Calculated properties

triclinic NbSc2MgO5N (space group P1, no. 1) | r2SCAN meta-GGA | V/N: 11.5 Å^3/atom
cubic AlZnRhSc (space group F-43m, no. 216) | r2SCAN meta-GGA | V/N: 15.2 Å^3/atom
trigonal Al4Ga2O7 (space group P-3, no. 147) | r2SCAN meta-GGA | V/N: 10.8 Å^3/atom
orthorhombic GeTaS4 (space group Amm2, no. 38) | r²SCAN+rVV10 | V/N: 22.1 Å^3/atom